| formula | symmetry | system | theory | remark | result |
|---|---|---|---|---|---|
| glassy Ga2O3 | - | reaction Ga-O + H2O → Ga-OH + H-O of one molecule with one Ga-O bond, bare site, one typical 1.84 Å bond, target Ga with 4 O neighbors, leaving O with 3 Ga neighbors, angles to the bond 114° and 114° | r2SCAN+rVV10 | a learned potential made the glass | partial charge of the attacked gallium from Bader analysis 1.93 e; partial charge (Bader) on the leaving O -1.30 e |
| ligand exchange [Ti(OH)4(H2O)2] + C4H7NO4 → [Ti(C4H6NO4)(OH)3(H2O)] + 2 H2O in water | - | ligand, in any protonation state: L-aspartate | r2SCAN-D4/SMD//B3LYP-D4 with no outer waters | not checked against measurements, and ωB97M-V/SMD's mean absolute error on binding constants is 8.1 log units | base-10 logarithm of the equilibrium constant at 25 °C 5.0 |
| a-In-Ga-O (cation ratio In:Ga = 1:1) | - | O atom (bonded to 2 In and 1 Ga; 3.73 Å from the defect) at an O vacancy holding one H (charge -1; as H on metal; the missing O was bonded to 3 In and 1 Ga; nearest metals Ga at 1.7 Å, In at 1.8 Å, In at 2.5 Å, Ga at 3.6 Å and Ga at 3.7 Å) | LAK on r2SCAN geometries | such values missed their lab check; a learned potential made the glass; metals trap two of the electrons, and in HSE06 such forms are almost never as stable as charge +1 | C_Q(¹⁷O) 3.62 MHz |
| Nb2Cl10(s) | - | molecular solid, space group: P21/c, formula units per primitive cell: 2 | rev-vdW-DF2 | - | d_avg(Nb–Cl) 2.387 Å; smallest intermolecular Cl–Cl separation 3.44 Å; shortest intermolecular niobium–chlorine contact distance 4.34 Å |
| gas-phase reaction Ge(OEt)4 + H2S → Ge(OEt)3(SH) + EtOH | - | - | transition-state theory on PBE0-D3(BJ) | not checked against measurements; the barrier from the reactants' complex may be much higher | decadic logarithm of the rate per molecule (s⁻¹) at T = 200 °C with 100 Pa of the co-reactant -4.9; decadic logarithm of the rate per molecule (s⁻¹) at T = 300 °C with 100 Pa of the co-reactant -3.7; decadic logarithm of the rate per molecule (s⁻¹) at T = 400 °C with 100 Pa of the co-reactant -2.8 |
| the gas-phase reaction Ru(chd)(CO)2 + Si(OH)2(OSiH3)2 → RuH(OSi(OH)(OSiH3)2)(chd)(CO)2 | - | second reactant: a molecular model of a geminal silanol; surface modeled: silica; chd: 1,3-cyclohexadiene | transition-state theory with Eckart tunneling on ωB97M-V//ωB97X-D3(BJ) | not checked against measurements | base-10 logarithm of the limiting high-pressure rate constant k∞ in cm³ molecule⁻¹ s⁻¹ at 100 °C -25.2; base-10 logarithm of the limiting high-pressure rate constant k∞ in cm³ molecule⁻¹ s⁻¹ at 200 °C -23.6; base-10 logarithm of the limiting high-pressure rate constant k∞ in cm³ molecule⁻¹ s⁻¹ at 300 °C -22.5; base-10 logarithm of the limiting high-pressure rate constant k∞ in cm³ molecule⁻¹ s⁻¹ at 400 °C -21.7 |
| V_O near the interface of m-ZrO2 (001) over amorphous SiO2 | - | 1.5 Å into the monoclinic ZrO2 from interface 1, at a site bonded to 3 Zr, Fermi level at the VBM of monoclinic ZrO2, against O2 molecules | DFT-HSE06 | one site in one model; not checked against measurements | E_f (q = +1) 2.62 eV; E_f (q = 0) 6.63 eV; E_f (q = -1) 11.53 eV; E_f (q = -2) 17.03 eV |
| amorphous Si3N4 surface with 4.3 NH2 nm⁻² and 4.3 NH nm⁻² | - | reaction N-H* + Si(nPr)(OMe)3 → N-Si(nPr)(OMe)2* + MeOH (Si(nPr)(OMe)3 = trimethoxy(propyl)silane), 1.16 nm² periodic slab, gas held at 10 Pa | transition-state theory on optB88-vdW//r2SCAN+rVV10 | r2SCAN+rVV10 missed its lab check on sticking probabilities; its edge-sharing tetrahedra may be unusually reactive; one patch of a glass that a learned potential made; the slab has a lower form | log10(r_net / s⁻¹) per site at 150 °C, competing reactions neglected -7.8; log10(r_net / s⁻¹) per site at 250 °C, competing reactions neglected -7.2; log10(r_net / s⁻¹) per site at 350 °C, competing reactions neglected -6.8; log10(r_net / s⁻¹) per site at 450 °C, competing reactions neglected -6.5 |
| amorphous InGaZnO4 (cooled at 3 K/ps) | - | O atom (bonded to 1 In, 1 Ga and 1 Zn; 3.90 Å from the defect) at interstitial H (charge -1; as H on metal; nearest metals In at 1.8 Å, Ga at 2.1 Å, Ga at 2.6 Å, Ga at 2.8 Å and Ga at 2.8 Å) | LAK on r2SCAN geometries | such values missed their lab check; a learned potential made the glass; usually not the lowest form at this charge; includes a lasting rearrangement of the glass | C_Q(¹⁷O) 3.56 MHz |
| magnesium- and zirconium-codoped wurtzite GaN, with 8.33% and 8.33% of cation sites occupied, respectively | - | (0001) layer biaxially strained by -2%, one Ga40Mg4Zr4N48 quasirandom cell, no configurational averaging | r2SCAN+rVV10 | - | mean Born effective charge of Ga, ⊥ c 2.63 e; mean BEC of Ga along c 2.79 e; mean Born effective charge of Mg, ⊥ c 1.87 e; mean BEC of Mg along c 2.07 e; mean Born effective charge of Zr, ⊥ c 3.89 e; mean BEC of Zr along c 4.17 e |
| Si–O bond-breaking reaction in aqueous HF etching of As-doped oxide, modeled by the SiF3-OAs(OH)2 cluster | - | 3 extra explicit H2O, [etchant] = 1 M, associative pathway | r2SCAN-D4/SMD//B3LYP-D4 | this method missed its lab check | ΔGRC relative to isolated reactants (T = 25 °C) 14.8 kJ/mol; Gibbs free energy of the first transition state (Si-F bond formation and H transfer) relative to the separated reactants at 25 °C 33.6 kJ/mol; G_rel of the 1st intermediate (adduct, T = 25 °C, referenced to separated reactants) -13.2 kJ/mol; relative free energy of TS2 at 25 °C (Si-O bond formation, separated reactants taken as zero) 16.7 kJ/mol; ΔG of the second intermediate vs. separated reactants (adduct, 25 °C) 2.0 kJ/mol; free energy of adduct intermediate IM3 with respect to the isolated reactants at 25 °C -8.4 kJ/mol |
| cubic boron phosphide (BP) | F-43m, #216 | non-dissociated screw dislocation, Burgers vector 1/2⟨110⟩, line along ⟨110⟩, core structure: shuffle set, in the middle of a six-membered ring, dipole array with cores 16 Å apart | DFT-r2SCAN | not checked against measurements | most acute bond angle at the dislocation core 93 degrees; θ_max at the core 127 degrees; (ΔV/V_bulk)_min of the atomic Voronoi cells at the core -2.0 %; maximum Voronoi volumetric strain of an atom in the core, relative to bulk 3.0 % |